DFT results

| Formula | Symmetry | Case | Theory | Remark | Result |
|---|---|---|---|---|---|
| YSc2N3 | #123 | neutral antisite Y on the Sc sublattice (site 3 of 3), supercell size: 48 atoms | r2SCAN+rVV10 | - | calculated largest gap near E_F 0.236 eV; calculated HOMO-LUMO gap 0.236 eV |
| SrFe2HfO6 | #146 | - | DFT-PBE | - | calculated largest gap near E_F 0.908 eV; calculated HOMO-LUMO gap 0.908 eV |
| Ca3Au | #62 | (1 0 0) surface, 7.8 Å thin film | DFT (r2SCAN) | - | work function φ 2.53 eV |
| SiGe11 | P3m1 | Tl substituting for Si, 1 in 4 | hybrid DFT (HSE06) | - | calculated HOMO-LUMO gap 0.000 eV |
| Ti2NbAl5 | #25 | neutral antisite Nb on the Al sublattice (site 2 of 5), supercell size: 32 atoms | DFT-PBEsol | - | mean outward relaxation of the nearest neighbours around the defect -0.006 Å; maximum atomic displacement in the host lattice 0.059 Å |
| GeSi3O8 | #71 | Sb atom occupying a Ge lattice site, 1 in every 4 substituted | DFT-PBEsol | - | total magnetic moment per cell 0.924 μ_B; largest local spin magnetic moment μ_spin 0.287 μ_B |
| Mg3ZnO4 | #221 | Cu atom occupying a Zn lattice site, 1 in every 4 substituted | mBJ | doubtful | total magnetic moment per cell 1 μ_B; largest local spin magnetic moment μ_spin 0.705 μ_B |
| PtNiGeSi | #99 | - | DFT-PBE | - | mean atomic volume 14.2 Å³/atom |
| YGa2 | - | (11-20) film, thickness ~8 Å, Li replacing the outermost Ga atoms | optB88-vdW | - | work function φ 3.59 eV |
| Ti7C3N4 | #160 | Zr atom occupying a Ti lattice site (site 6 of 7), 4.76% Zr doping | DFT-PBEsol | - | density of states N(E) averaged over approximately E_F ± 0.4 eV 0.305 states/eV per atom |
| Pd2GeSi | Pmn21 | (100) surface, 5.2 Å film | DFT (LDA) | - | density of states N(E) averaged over approximately E_F ± 0.2 eV 0.375 states/eV per atom |
| Ti2PtNiSi2 | #11 | (0 1 0) surface, 5.6 Å thin film | DFT-PBE | doubtful: it includes the strain energy of another functional's geometry | specific surface energy 2.41 J m⁻² |